Within HSE06 on r2SCAN geometries, an In atom (neighbours O at 2.05, 2.11, 2.14, 2.16 and 2.48 Å; nearest metal Ga at 3.05 Å; 6.65 Å from the defect) at an O vacancy holding one H (charge 0; as H on metal; the missing O was bonded to 1 In, 1 Ga and 1 Zn; nearest metals Zn at 1.9 Å, In at 2.3 Å, Ga at 3.2 Å, In at 3.7 Å and In at 3.8 Å) in low-density amorphous InGaZnO$_{4}$ (5.24 g/cm³) (remark: not checked against measurements; a learned potential made the glass; it may ionize in a larger cell; this method's Ga and In couplings were 30 to 70% too small in two measured radicals; the isotropic part lacks core polarization; this form is never the stable one in HSE06) is found to have an isotropic ¹¹⁵In hyperfine coupling of 680 MHz, a principal ¹¹⁵In hyperfine value (smallest in size) of 676 MHz, a principal ¹¹⁵In hyperfine value (middle in size) of 677 MHz and a principal ¹¹⁵In hyperfine value (largest in size) of 687 MHz.